DFT results

Calculations on Y2Mn2B2C (C2/m) with DFT (r2SCAN) yield a zz component of the B electric-field-gradient tensor in its principal axis system of 1.05 ×10²¹ V/m², a quadrupole asymmetry parameter for boron of 0.89, an abs(CQ) for B of 1.03 MHz, a highest B NQR frequency of 0.582 MHz, a zz component of the C electric-field-gradient tensor in its principal axis system of -2.03 ×10²¹ V/m² and a quadrupole asymmetry parameter for carbon of 0.52.